First-principles data

According to MACE-MPA-0 (machine-learned potential), Au3Te6BrCl2 in P1 (remark: doubtful: it includes the strain energy of another functional's geometry) has a formation energy of -0.30 eV per atom.